Simulation summary

Crystal; Space group; System; Functional; Result; expt.
MnGaGe; I4/mmm, no. 139; -; r2SCAN meta-GGA; "magnetisation 0.75 T; spin polarisation at Fermi level -24 %"; MnGaGe (P4/nmm): saturation magnetisation = 0.417 T (293 K)
Ni9SnSb2; P4/mmm, no. 123; 119Sn Mössbauer spectrum; r2SCAN meta-GGA; "isomer shift against CaSnO3 or SnO2 (Sn) 1.38 mm/s; quadrupole splitting (Sn) 0.03 mm/s; field gradient Vzz (Sn) -0.31 ×10²¹ V/m²; field gradient's asymmetry (Sn) 0.00"; -
ScMn3B2; P6/mmm, no. 191; -; r2SCAN meta-GGA; "absorption of a small sphere in water (400 to 700 nm) 14 μm²/μm³; absorption of a small sphere in water (700 to 1350 nm) 6.5 μm²/μm³"; -
K2BaIrO5; Immm, no. 71; -; r2SCAN shifted to the HSE06 gap; "refractive index at 589 nm (along a) 3.30; refractive index at 589 nm (along b) 2.76; refractive index at 589 nm (along c) 2.37"; -
CaSc2Ga3; P4/mmm, no. 123; -; r2SCAN meta-GGA; resistivity times mean free path along worst axis 39.9 ×10⁻¹⁶ Ω m²; -
LaHfGe; I4/mmm, no. 139; -; r2SCAN meta-GGA; "absorption of a small sphere in water (400 to 700 nm) 15 μm²/μm³; absorption of a small sphere in water (700 to 1350 nm) 5.4 μm²/μm³"; -
Nb2Te; C2/m; -; r2SCAN meta-GGA; "interband ε2 (3 eV) 17; interband ε2 (5 eV) 11"; -
BaPb4Cl10; R-3m, no. 166; -; r2SCAN+rVV10 shifted to the HSE06 gap; "refractive index at long wavelengths 2.01; electronic permittivity 4.06; refractive index at 589 nm 2.07; birefringence at long wavelengths 0.002; birefringence at 589 nm 0.001; Abbe number 24"; -
SrAl4Sb2O12; I4/m, no. 87; -; r2SCAN shifted to the HSE06 gap; "refractive index at long wavelengths 1.77; electronic permittivity 3.12; refractive index at 589 nm 1.79; birefringence at long wavelengths 0.032; birefringence at 589 nm 0.033; Abbe number 58"; -
Ca2Ag4InAl3; P-4m2, no. 115; -; r2SCAN meta-GGA; formation energy -0.25 eV per atom; -
BaPt5Ge2; Immm; -; r2SCAN meta-GGA; "quadrupole coupling size (Ge) 44.5 MHz; highest NQR line (Ge) 7.40 MHz"; -
PbInGaF6; P312, no. 149; -; r2SCAN shifted to the HSE06 gap with spin–orbit coupling; "refractive index at long wavelengths 1.71; electronic permittivity 2.92; refractive index at 589 nm 1.76; birefringence at long wavelengths 0.034; birefringence at 589 nm 0.034; Abbe number 19"; -
Ca2TiVO6; C2/m, no. 12; -; r2SCAN+U; "shear modulus 93.4 GPa; Young's modulus 241 GPa; Poisson ratio 0.29; density 4.15 g/cm³; hydrostatic bulk modulus 190 GPa; universal anisotropy index 0.39"; -
Ni5CuGe3; P63/mcm, no. 193; -; r2SCAN meta-GGA; resistivity times mean free path along worst axis 13.2 ×10⁻¹⁶ Ω m²; -
Tl2InNpO6; Fm-3m, no. 225; -; r2SCAN meta-GGA; volume 15.0 Å³ per atom; -
SrIrIn5; P4/mmm; -; r2SCAN meta-GGA; calculated band gap with spin-orbit coupling 0.00 eV; -